DFT results

Crystal & Space group & System & Method & Remark & Result \\
\hline
AlGaSb$_2$ & No. 115 & platinum substituting for aluminum, an ordered alloy & r2SCAN+rVV10 & this charge state isn't settled & closest platinum–antimony distance, charge state 0 2.57 Å; distance of the Pt atom from the lattice site, charge 0 0.12 Å; closest platinum–antimony distance, charge state -1 2.57 Å; distance of the Pt atom from the lattice site, charge -1 0.08 Å \\
zinc-blende GaSb & F-43m & Pt on Ga's site & DD-RSH-CAM & - & closest platinum–antimony distance, charge state 0 2.54 Å; distance of the Pt atom from the lattice site, charge 0 0.11 Å; closest platinum–antimony distance, charge state -1 2.54 Å; distance of the Pt atom from the lattice site, charge -1 0.05 Å; closest platinum–antimony distance, charge state -2 2.53 Å; distance of the Pt atom from the lattice site, charge -2 0.04 Å \\